DFT results

According to PBEsol (partly with r2SCAN force constants) + T-matrix and Boltzmann transport, a Mn atom occupying a C lattice site in 4H-silicon carbide (No. 186) (4H polytype, quasi-cubic (k) C site, charge +2, 3 unpaired electrons, Mn relaxed off the site, like an interstitial beside a vacancy, no free-carrier scattering, 1e20 defects/cm³) (remark: the same calculation in r2SCAN missed its lab check on dopants that give free carriers; the defect's scattering is probably a little low; leaves out scattering by the defect's spin or reorientation; from a small supercell, whose images affect the defect strongly) has a lattice thermal conductivity at 300 K (perpendicular to c) of 128 W/(m K) and a lattice thermal conductivity at 300 K (along c) of 124 W/(m K).